Computed values

KCN (Cc, no. 9)
functional: DFT-PBEsol
a-axis lattice constant: 7.345 Å
cell parameter along the b axis: 4.370 Å
length of lattice vector c: 8.838 Å
mass per unit volume: 1.607 g/cc
mean nearest-neighbor separation: 1.723 Å
conventional unit-cell parameter β: 108.4 °
measured: KCN (Fm-3m): density = 1.55 g/cm³

Ga2BP3 (Cm), Hg substituting for B, 1 in 6
functional: DFT-r2SCAN
a-axis lattice constant: 6.393 Å
cell parameter along the b axis: 11.05 Å
length of lattice vector c: 6.413 Å
mean dopant–neighbour distance over the 4 closest atoms: 2.474 Å
relative change in volume per atom: 3.903 %

Pt3TeSe5 (R3)
functional: r2SCAN+D3(BJ)
a-axis lattice constant: 6.556 Å
length of lattice vector c: 15.63 Å
mass per unit volume: 9.485 g/cc
mean nearest-neighbor separation: 2.533 Å
mean interlayer distance: 5.210 Å

Hf4S5Te3 (Pm), Sb substituting for Te (site 3 of 3), 1 in 6
functional: rVV10
a-axis lattice constant: 6.560 Å
cell parameter along the b axis: 3.732 Å
length of lattice vector c: 12.83 Å
mean dopant–neighbour distance over the 3 closest atoms: 2.992 Å
relative change in volume per atom: -0.758 %